First-principles data

[HSE06] Cs₂CdSnF₆ [P4/mmm]: calculated electronic band gap = 1.95 eV
[HSE06] RbBaCoH₆ [F4̄3m]: calculated electronic band gap = 4.24 eV